Computed values

When K$_{3}$RhClF$_{5}$ (space group Cm, no. 8) is calculated with r²SCAN (remark: doubtful), the mean electron mass is 4.20 m_e.
We ran MACE-MPA-0 (machine-learned potential) on Pt3CuAl2 (space group P3m1) and found that its lowest optical phonon at the zone centre (negative if imaginary) is 40.68 cm⁻¹.
When a 2D form of ScAlCl$_{6}$ (+3% in-plane biaxial strain) is calculated with LDA, the energy relative to the unstrained cell is 9.213 meV/atom and the mean in-plane stress, positive in tension is 1.183 N/m.
We ran PBEsol on K$_{3}$Mg$_{2}$F$_{7}$ (space group I4/mmm, no. 139) and found that its hole mass (harmonic mean over directions) is 3.393 m_e.